DFT results

Calculations on the Nᵢ-Al_Ga complex in GaN (charge state -1, C1 symmetry) with HSE06 at r2SCAN's lattice yield a bond length r(N–N) in the defect center of 1.470 Å and a mean Al–N distance (defect Al to 4 N neighbours) of 1.906 Å.